First-principles data

Calculations on TaV2CrN4 (R3m, rhombohedral) with DFT-PBEsol (remark: doubtful) yield a mean atomic volume of 9.1 Å^3/atom.

With PET-MAD-S 1.6 (machine-learned potential), we obtain for CaYPd2Sn2 (P-3m1) a ΔHf of -0.88 eV/atom.

Calculations on CaRhF6 (R-3, rhombohedral) with optPBE-vdW yield a near-Fermi-level density of states (DOS, window half-width ≈ 0.2 eV) of 0.910 states/eV per atom, a spin polarization near the Fermi level of -98.07 % and a largest atomic spin magnetic moment of 0.673 μ_B.

With GW (G0W0@PBE), we obtain for C4H6O2 (P21/c, monoclinic) a calculated direct gap Eg,dir of 8.641 eV.

With WC, we obtain for LaRh2O6 (P-31m, trigonal) ((10-10)-plane biaxial strain: +2.4%) a net spin moment of 0.31 μB per atom.

Calculations on Sr2MgH6 (P-3m1) (+2% uniaxial strain along [11-20]) with DFT-PBEsol yield a mean atomic volume of 11.8 Å^3/atom.

Calculations on yttrium oxytelluride (Y2O2Te) (I4/mmm, tetragonal) ((110)-plane biaxial strain: +2%) with DFT-PBEsol yield a directionally averaged hole effective mass (harmonic mean) of 0.413 mₑ, a strain-induced change in total energy of 7.887 meV per atom and an average in-plane stress (tensile positive) of 3.292 GPa.

Calculations on Hf2Mn3Co (R-3m, rhombohedral) with DFT-PBEsol yield a near-Fermi-level density of states (DOS, window half-width ≈ 0.2 eV) of 1.215 states/eV per atom, a spin polarization near the Fermi level of -21.90 %, a largest atomic spin magnetic moment of 0.534 μ_B, a magneto-crystalline anisotropy energy per atom (positive values indicate an easy axis) of -0.070 meV per atom, a magnetocrystalline anisotropy energy density (positive for an easy axis) of -0.842 MJ/m³ and an orbital magnetic moment of the most magnetic element of 0.065 μ_B.

Calculations on PdNi5 (P-62m) with EAM (force field) (remark: without LO-TO splitting) yield an ω_max(Γ) of 284 1/cm.

Calculations on Sc4Au3Cu (P4/mmm, tetragonal) with DFT-r2SCAN yield a volumetric mass density of 9.191 g cm⁻³, a ⟨dNN⟩ of 2.893 Å, a length of lattice vector a of 3.350 Å, a lattice parameter c of 13.43 Å and an average Au-site bond length (8 nearest neighbors) of 2.923 Å.

Calculations on Pb4SnS2Se3 (R-3m, rhombohedral) ((0001)-plane biaxial strain: -2%) with DFT-r2SCAN yield a length of lattice vector a of 4.203 Å, a lattice parameter c of 53.61 Å, a volumetric mass density of 7.582 g cm⁻³, a ⟨dNN⟩ of 2.990 Å, a shortest center-to-vertex distance in the Pb coordination polyhedron of 2.977 Å and a d_max from Pb to its first coordination shell of 3.065 Å.

With PET-OMat-S (machine-learned potential), we obtain for CaCuBi (F-43m, cubic) a lowest q = 0 optical phonon frequency ν_opt (minus sign if imaginary) of 118.4 1/cm.

With DFT-PBEsol, we obtain for HfTiLiCuSn4 (Pmm2, orthorhombic) a near-Fermi-level density of states (DOS, window half-width ≈ 0.2 eV) of 0.546 states/eV per atom.

Calculations on RhSn2 (Pnma, orthorhombic) with MACE-MPA-0 (machine-learned potential) yield a Debye temperature (elastic) of 211.8 K.

With DFT-HSE06, we obtain for Ti5Si (Cmmm, orthorhombic) a Voigt–Reuss–Hill shear modulus of 78.89 GPa, a Hill-averaged Young's modulus of 198.4 GPa, a νH of 0.257, a vL (polycrystal) of 7.238 km s⁻¹, a transverse wave speed cT in a polycrystalline solid of 4.137 km s⁻¹ and a Debye temperature (elastic) of 542.5 K.

Calculations on Pt3Te2 (Cmcm, orthorhombic) with PET-OMat-S (machine-learned potential) yield a lowest q = 0 optical phonon frequency ν_opt (minus sign if imaginary) of -36.92 1/cm.

Calculations on CrAl (Pm-3m, cubic) with DFT-PBEsol (remark: not the ground state) yield a bulk modulus of 140 GPa.

With r2SCAN+D3(BJ), we obtain for CS14 (R-3m, rhombohedral) (at a pressure of 1 GPa) an electron effective mass of 0.54 mₑ.

With DFT-r2SCAN, we obtain for RhCo3Ag (R3m, rhombohedral) a ΔHf of 0.20 eV/atom.

Calculations on Ga4Al4TeSe7 (P3m1) (+0.75% biaxial strain in the (0001) plane) with rev-vdW-DF2 yield a directionally averaged hole effective mass (harmonic mean) of 0.285 mₑ, a strain-induced change in total energy of 0.868 meV per atom and an average in-plane stress (tensile positive) of 0.769 GPa.

With DFT-HSE06, we obtain for Al2PAs (P1, triclinic) a mean atomic volume of 21.6 Å^3/atom.

Calculations on BaSrRhGe (R3m) with DFT-PBEsol yield a near-Fermi-level density of states (DOS, window half-width ≈ 0.2 eV) of 1.015 states/eV per atom and a mean magnitude of the group velocity on the Fermi surface of 2.580 10⁵ m/s.

With GAM, we obtain for In5Ga3N4As4 (R3m, rhombohedral) (remark: doubtful: it includes the strain energy of another functional's geometry) a ΔHf of 0.26 eV/atom.

Calculations on Ru3Ge (Pm-3m, cubic) with HISS yield a bulk modulus of 226 GPa.